Computed values

CpH adsorbed on Si-terminated MnP-type RhSi(011) (axes b < a < c) by rev-vdW-DF2 (remark: this method missed its lab check on binding energies) → harmonic free energy of adsorption at 10 Pa (200 °C) -0.34 eV, harmonic free energy of adsorption at 10 Pa (300 °C) -0.05 eV, harmonic free energy of adsorption at 10 Pa (400 °C) 0.23 eV
ZrO₂ (polar orthorhombic Pca2₁) doped with Sc on 6.25% of the cation sublattice and charge-balanced by vacancies on 1.56% of O sites, stress-free, one quasi-random Zr30Sc2O63 cell, uniform polarization reversal with the polar and spacer layers swapping roles by r²SCAN (remark: not checked against measurements) → switching barrier 35.3 meV per formula unit, energy of the reversed state relative to the start, with the dopants left in place 12.9 meV per formula unit, spontaneous polarization (half the charge switched along c) 47.4 μC/cm²
CH3F adsorbed on Si(100)-(2×1), with one Cl on each dimer atom, coverage 0.85 per nm², intact by r2SCAN+rVV10 → net Bader charge on the adsorbate -0.01 e, vacuum level shift on adsorption -0.01 eV
amorphous SiBCN (hydrogen content 8 at.%, cell composition Si₂₈B₂₄N₅₄C₈H₁₀), reaction Si-N + NH3 → Si-NH2 + H-N of one molecule with one Si-N bond, lowest found in a search over such bonds by PBE0-D3(BJ) on r2SCAN+rVV10 geometries (remark: the same calculation in r2SCAN+rVV10 missed its lab check on reaction energies; the glass is a bond-switching model; this glass's gap and easiest reactions may be those of defects) → reaction energy (from the free gas and the empty glass, negative if favourable) -1.77 eV
the gas-phase reaction Ta(NtBu)(NMe2)3 + HF → Ta(NtBu)F(NMe2)2 + HNMe2 by ωB97M(2)//PBE0-D3(BJ) (remark: not checked against measurements) → reaction enthalpy at 298 K -84.5 kJ/mol
anatase phase of SnO₂, stress-free, space group I41/amd, the ideal anatase cell's axes a ≤ b by PBEsol (remark: the same calculation in r2SCAN+rVV10 missed its lab check) → soft-mode frequency along a 242 cm-1, soft-mode frequency along b 242 cm-1, soft-mode frequency along c 435 cm-1, soft-mode share of the ionic permittivity along a 0.60, soft-mode share of the ionic permittivity along b 0.60, soft-mode share of the ionic permittivity along c 1
first transition state in the aqueous cleavage of the Ge-O bond of Ge(OH)2F-OGe(OH)3 (a cluster model of GeO2) by acid hydrolysis with H3O⁺, 3 further explicit waters, etchant at 1 mol/L, associative path; at this point: Ge-O forms by ωB97M-V/SMD//B3LYP-D4 → Ge-O Wiberg bond order (bond to the leaving group) 0.75, intrinsic atomic orbital charge on the central Ge 1.84 e, intrinsic atomic orbital charge on the leaving O -0.92 e, Ge-O Wiberg bond order (forming bond) 0.07
InF₃(011̄2) facet, ligand transfer F* + BCl3 → Cl* + BFCl2, which hands Cl to a top In atom (originally bonded to 6 F; already with 1 Cl in place of as many F), 1.17 nm² cell by HSE06-D3(BJ)//r2SCAN+rVV10 (remark: r2SCAN+rVV10 missed its lab check on barriers) → activation barrier (from the adsorbed state) 1.11 eV, transition-state energy (relative to the separated reactants) -0.03 eV, reverse barrier (from the adsorbed products) 2.05 eV, overall barrier (largest rise from any state to a later one, desorption included) 1.46 eV
Si-terminated Mo₃Si(110) surface with one Si atom at 3.2 Å depth replaced by Ti by r2SCAN+rVV10 on rescaled rev-vdW-DF2 geometries (remark: the same calculation in rev-vdW-DF2 missed its lab check on pure metals) → substitution energy (Ti taken from solid Ti, Si returned to solid Si) 1.13 eV
gas-phase dissociative electron attachment e⁻ + MoCpH(CO) → MoH(CO)⁻ + Cp by r2SCAN-D4//ωB97X-D3(BJ) (remark: not checked against measurements; a ground state's spin is unsure) → thermochemical threshold energy at 0 K 2.68 eV
Si_Mo substitutional defect at the (114) symmetric [11̄0]-tilt grain boundary in C11b MoSi₂, substituting on the most compressed Mo site, one antisite atom per 0.81 nm² by r²SCAN (remark: not checked against measurements) → segregation energy from a substitutional site in bulk MoSi2 (negative if bound) -1.06 eV
gas-phase dissociative electron attachment e⁻ + ZnMe(OEt) → ZnMe + OEt⁻ by B2GP-PLYP-D3(BJ)//ωB97X-D3(BJ) (remark: not checked against measurements) → thermochemical threshold energy at 0 K 2.13 eV
Si₀.₅Ge₀.₅(001)-2×1 with Cl surface coverage, in-plane lattice constant fixed to that of Si (ε = −2.0%), reaction SiCl2(g) + Cl* → SiCl3* (insertion in a surface bond) at a surface Si atom, 2.36 nm² cell by rev-vdW-DF2//r2SCAN+rVV10 (remark: not checked against measurements; one random arrangement of the alloy) → adsorption energy before reaction (negative if bound) -0.28 eV, reaction energy (from the separated reactants to the product) -1.34 eV
β-Si3N4(0001) with 6.0 NH2 and 6.0 NH per nm², band of the symmetric N-C stretch of CH3 bonded to N (mixed with the rock of CH3 bonded to N; 3 modes per cell) at the reacting site after the step N-H* + Hf(NMe2)4 → N-Hf(NMe2)3* + HNMe2, 1.5 nm² cell by r2SCAN+rVV10 (remark: not checked against measurements; the product may have lower forms) → infrared intensity (per cell, field normal to the surface) 11 km/mol
wurtzite ZnO with Be on 16.7% of the cation sites, stress-free, one quasi-random Zn40Be8O48 cell, uniform polarization reversal through the layered hexagonal structure by LDA (remark: the same calculation in r2SCAN+rVV10 missed its lab check; real films switch at far lower fields) → intrinsic coercive field from the path's steepest slope (forward) 25.7 MV/cm, intrinsic coercive field from the path's steepest slope (backward) 25.9 MV/cm
free-standing HfO₂ slab (parent phase: tetragonal P42/nmc, orientation: (100), cation layers: 8), indexed on a 3.6 × 3.6 × 5.2 Å cell, with 3 NH3 taken up on each face per 37 Å² cell by r2SCAN on r2SCAN+rVV10 geometries (remark: not checked against measurements; rough, as the bare film leaves this phase) → energy change from the bare film (per NH3 taken up, negative if favorable) -0.801 eV
MnP-type NiSi(010) / 4 atomic planes of hcp Ti(0001) / MnP-type NiSi(010) junction, listed from the bottom up, matched at 1:4:1 surface cells, strained by up to 3.4%, each crystal's close-packed rows turned from the last one's by 13° then 13° by r²SCAN (remark: an idealized interface; a layer is distorted or partly rebuilt) → interlayer spacing (between the lower NiSi and the Ti) 1.85 Å, shortest Si-Ti distance (between the lower NiSi and the Ti) 2.45 Å, shortest Ni-Ti distance (between the lower NiSi and the Ti) 2.45 Å
reduced-density amorphous SiO₂, one CH4 molecule, at one cell's bottleneck, in a ring of 9 Si and 9 O atoms, centred 2.62 Å from the nearest atom of the undisturbed glass, closest contact H to O 2.24 Å, at the transition state by r2SCAN+rVV10 (remark: the glass is a bond-switching model) → Bader charge of the molecule 0.01 e, longest bond length in the molecule 1.092 Å, largest displacement of an atom of the glass 0.22 Å, strain energy of the glass 0.10 eV
1T-TiTe₂, r2SCAN structure by r2SCAN with spin–orbit coupling (remark: without dispersion, so weakly bound layers or chains may lie too far apart; the lattice has imaginary phonons at 295 K in one or more functionals) → ballistic conductance per area (across the (0001) plane) 0.0963 ×10¹⁵ S/m², ballistic conductance per area (across the (10-10) plane) 0.249 ×10¹⁵ S/m², ballistic conductance per area (across the (11-20) plane) 0.256 ×10¹⁵ S/m², ballistic conductance per area (across the (10-11) plane) 0.231 ×10¹⁵ S/m²
amorphous oxide of In and Ga in the atomic ratio 1:5, O atom (bonded to 3 Ga at 1.86 to 2.10 Å), defect-free, quenched sample 2 by r2SCAN with semicore states (remark: such values missed their lab check; a learned potential made the glass) → quadrupole coupling C_Q of ¹⁷O 5.36 MHz
W(100) without adsorbates, one impact of a neutral 8 eV He atom, incident along the normal, on a line that passes 0.70 Å from W at the top and 1.57 Å from W 1.5 Å below the top, slab at 0 K, depths below the host's highest atom, negative above it by r2SCAN molecular dynamics (remark: one trajectory, not a mean) → gain in potential energy (at 0.7 fs) 0.03 eV, gain in potential energy (at 4 fs) 0.10 eV, gain in potential energy (at 7.3 fs) 0.26 eV, gain in potential energy (at 10.7 fs) 1.28 eV, gain in potential energy (at 13.8 fs) 5.99 eV, gain in potential energy (at 15.9 fs) 3.87 eV
HfO₂, polar orthorhombic Pca21 structure, O sublattice 1.56% vacant with no charge compensation, (001) film at -2% biaxial strain, Hf32O63 cell, uniform polarization reversal with oxygen crossing the cation planes, through Pbcm by r2SCAN+rVV10 → mean travel of the anions relative to the cations 0.684 Å, effective charge of an anion over its travel -1.98 e
cubic Ge [Fd3̄m], Zn substituting for Ge at the 90° Shockley partial, Burgers vector 1/6⟨112⟩, line along ⟨110⟩, glide plane (111), core structure: glide set, with the double-period reconstruction, one defect per 16.1 Å of line by r²SCAN → distance from Zn to its nearest atom (at the core, charge -2) 2.42 Å, Löwdin charge of Zn (at the core, charge -2) 1.25 e, distance of its best site from the core's centre (charge -2) 4.2 Å, excess Voronoi volume of its best site in the clean core (charge -2) 7.2 %
the gas-phase dissociative electron attachment e⁻ + SbFBr2 → SbFBr⁻ + Br by ωB97M-V//ωB97X-D3(BJ) (remark: not checked against measurements; a ground state's spin is unsure) → thermochemical threshold energy at 0 K 1.06 eV
extra Ga atom in OSG (SiCOH) with a methyl group on every Si, charge +2, Fermi level at mid-gap, mean over cells' lowest sites by DD-PBE0 on r2SCAN geometries (remark: not checked against measurements; the glass is a bond-switching model) → solution energy (against a free Ga atom) 1.67 eV
amorphous InGaZnO₄ with a low mass density of 4.75 g cm⁻³, Ga atom (bonded to 4 O; 3.37 Å from the defect) at an O vacancy holding two H (charge +2; as one H on metal and a hydroxyl; the missing O was bonded to 2 In, 1 Ga and 1 Zn; nearest metals Ga at 1.9 Å, In at 2.2 Å, In at 2.6 Å, Zn at 2.6 Å and Zn at 3.5 Å) by r²SCAN (remark: not checked against measurements; a learned potential made the glass; without the cell's charged background, about 0.2 eV higher per unit of positive charge; with the core hole its sign may differ) → initial-state Ga 1s binding-energy shift (relative to its element's mean in the defect-free film) 0.14 eV, initial-state Ga 1s binding-energy shift (relative to the same atom without the defect) 0.18 eV
wurtzite GaN [P63mc], Sb on Ga's site, neutral, 1e20 defects/cm³, averaged over directions by HSE06 (partly with r2SCAN force constants) + T-matrix and Boltzmann transport (remark: the same calculation in r2SCAN missed its lab check) → lattice thermal conductivity at 300 K (with only the defect's mass change) 164 W/(m K), lattice thermal conductivity at 300 K (with only the defect's force-constant change) 109 W/(m K)
gas-phase reaction Zr(OMe)4(OH2) → Zr(OMe)4 + H2O by a collision-limit estimate on ωB97M(2)//PBE0-D3(BJ) (remark: not checked against measurements; at the collision or kT/h limit) → log10 of an upper bound on the high-pressure rate constant in s⁻¹ (400 °C) 13.1
MgO [Fm-3m], interstitial Li, charge +1, no free-carrier scattering by HSE06 (partly with r2SCAN force constants) + T-matrix and Boltzmann transport (remark: the same calculation in r2SCAN missed its lab check on dopants that give free carriers; the defect's scattering is probably a little low) → threshold defect concentration (lowering the lattice thermal conductivity at 300 K by 10%) 3.7e+19 cm⁻³, threshold defect concentration (lowering the lattice thermal conductivity at 300 K by 50%) 5.9e+20 cm⁻³
inverse spinel Zn₂SnO₄ [P4₁22], magnesium in an interstitial position by HSE06 (remark: a further charge may be stable; a lower state may be missing; this method missed its lab check) → lowest stable charge 0.00 e
clean Co(0001) single-crystal surface, ordered monolayer of the thiol C12H23F3S (R-SH → RS* + ½ H2, R = 12,12,12-trifluorododecyl), 3.81 molecules per nm², 1 per cell by BEEF-vdW on rev-vdW-DF2 geometries (remark: this kind of calculation missed its lab check; such changes were mostly too negative) → change in work function on coating -0.88 eV
rocksalt HfC [Fm3̄m], r2SCAN structure by PBEsol → mean Fermi velocity 6.98 ×10⁵ m/s